Simulation summary

r²SCAN predicts that Be on Ga's site in ZnInGaO4 (R3m) has a Q_Bader(Be), q = +1 of 1.77 e and a Q_Bader(Be), q = -1 of 1.77 e.
r²SCAN+rVV10//rev-vdW-DF2 predicts that the COOH* fragmentation step giving CO* + OH* on a CoAl(110) slab with an Al/Co mixed termination (remark: the same calculation in rev-vdW-DF2 missed its lab check; the slab's lower magnetic state isn't used) has an ETS − EIS, with the adsorbed reactant as initial state of 0.61 eV.